Crystal, Case, Method, Remark, Result
the reaction N2O* → NO* + N* on Ru(0001) precovered with 2.5 acac per nm², "1.59 nm² cell, acac: acetylacetonate", RPBE//rev-vdW-DF2, the top lies below the separated reactants or products, activation barrier from the adsorbed reactant -0.09 eV; reverse activation barrier from the separately adsorbed products 1.87 eV; energy of the transition state relative to the gas-phase reactant -0.23 eV
the reaction NH3* → NH2* + H* on Mo(110) precovered with 6.2 I per nm², 1.12 nm² cell, rev-vdW-DF2, this method missed its lab check on clean surfaces' barriers, "activation barrier from the adsorbed reactant 1.00 eV; reverse activation barrier from the separately adsorbed products 1.57 eV; energy of the transition state less that on the clean surface, both relative to the gas 0.47 eV"
RhH(CO)₄(a) → Rh(CO)₄(a) + H(a) on the Rh(111) surface with a preadsorbed hydrogen density of 9.9 atoms/nm², surface cell area 1.01 nm², r²SCAN+rVV10//rev-vdW-DF2, the same calculation in rev-vdW-DF2 missed its lab check on clean surfaces' barriers; an adsorbed state may be short-lived; it may split as it lands; the slab's lower magnetic state isn't used, activation barrier from the adsorbed reactant 0.02 eV
the reaction CH2C* → CHC* + H* on Al-terminated Ni2Al3(10-11), -, RPBE//rev-vdW-DF2, -, activation barrier from the adsorbed reactant 1.70 eV